PBEsol gives SnSi3C2Ge2 in Pm (+3.6% shear strain between [001] and [010]) an E_strained − E_unstrained of 3.341 meV per atom and a shearing stress of 1.894 GPa.
LDA gives an isolated sheet of In2SeS (+2% biaxial strain in its plane) an E_strained − E_unstrained of 6.318 meV per atom and an average in-plane stress σ2D (+ tensile, − compressive) of 1.479 N/m.
LDA predicts that RhSn in P2_13 (+1% uniaxial strain along [110]) has an E_strained − E_unstrained of 0.848 meV per atom and a uniaxial tensile stress (negative in compression) of 1.696 GPa.
PET-OMat-S (machine-learned potential) gives Tl5RbCl5Br in Pmmm (-1.6% biaxial strain in the (001) plane) an E_strained − E_unstrained of 1.555 meV per atom and an average in-plane stress (tensile positive) of -0.445 GPa.
MACE-MPA-0 (machine-learned potential) gives antiperovskite Fe3PdN (+1.2% biaxial strain in the (001) plane) an E_strained − E_unstrained of 2.408 meV per atom and an average in-plane stress (tensile positive) of 2.791 GPa.
CHGNet 0.3.0+D3(BJ) (machine-learned potential) predicts that Ga2PAs in Cm (+3% uniaxial strain along [100]) has an E_strained − E_unstrained of 2.168 meV per atom and a uniaxial tensile stress (negative in compression) of 1.160 GPa.
PET-OMat-S (machine-learned potential) predicts that indium monobismuthide (InBi) in F-43m (+1% biaxial strain in the (110) plane) has an E_strained − E_unstrained of 1.359 meV per atom and an average in-plane stress (tensile positive) of 0.525 GPa.
rev-vdW-DF2 gives WMoSTe3 in P3m1 (+2.4% uniaxial strain along [1-100]) an E_strained − E_unstrained of 5.633 meV per atom and a uniaxial tensile stress (negative in compression) of 2.999 GPa.
MACE-MPA-0 (machine-learned potential) gives IrCu3Al8 in C222 (+3% biaxial strain in the (001) plane, other dimensions held) an E_strained − E_unstrained of 21.58 meV per atom and an average in-plane stress (tensile positive) of 6.881 GPa.
PBE+D3(BJ) gives MoSeTe in P6_3mc (-0.5% biaxial strain in the (0001) plane) an E_strained − E_unstrained of 0.711 meV per atom and an average in-plane stress (tensile positive) of -0.954 GPa.
PBEsol gives stibiocolumbite (SbNbO4) (+1% biaxial strain in the (001) plane, other dimensions held) an E_strained − E_unstrained of 1.345 meV per atom and an average in-plane stress (tensile positive) of 1.553 GPa.
GFN1-xTB (tight binding) predicts that GaAlP2 in P-4m2 (-1.2% biaxial strain in the (110) plane) has an E_strained − E_unstrained of 2.078 meV per atom and an average in-plane stress (tensile positive) of -1.301 GPa.
Stillinger-Weber (force field) predicts that Hg6S2Se3Te in P3m1 (+1% biaxial strain in the (0001) plane) has an E_strained − E_unstrained of 1.422 meV per atom and an average in-plane stress (tensile positive) of 0.817 GPa.
AM05 predicts that ZrTiO4 in I-4m2 (+3% biaxial strain in the (001) plane) has an E_strained − E_unstrained of 18.37 meV per atom and an average in-plane stress (tensile positive) of 7.682 GPa.
MACE-MPA-0 (machine-learned potential) gives MnFeNi6 in P4/mmm (+1% biaxial strain in the (100) plane) an E_strained − E_unstrained of 1.872 meV per atom and an average in-plane stress (tensile positive) of 2.589 GPa.
SCAN gives Ge15Si in P3m1 (+2.4% biaxial strain in the (0001) plane) (remark: doubtful) an E_strained − E_unstrained of 14.12 meV per atom.